Computed values

Q: What does revTPSS give for Pt5NiZn4 (P4/mmm)?
A: The electronic density of states near the Fermi level (within about 0.2 eV) is 0.508 states/eV per atom, the spin polarization P close to the Fermi level is -37.71 % and the maximum spin magnetic moment on a single atom is 0.778 μ_B.

Q: What does LAK give for Ta2W3C2N3 (P3m1, No. 156)?
A: The electronic density of states near the Fermi level (within about 0.2 eV) is 0.185 states/eV per atom.